DFT results

Crystal; Symmetry; System; Theory; Remark; Ionization potential [eV]
VBN₂; R3m, no. 160; (112̄0) face; r2SCAN meta-GGA; -; 3.8
NdFeO3; Pnma; (112) surface; r2SCAN+U; 4f levels left out; 5.8
rutile-type ZrO₂; -; (110) face; r2SCAN meta-GGA; -; 7.5
Sb2Po2Te; R-3m; (0001) surface; r2SCAN+D4; -; 4.6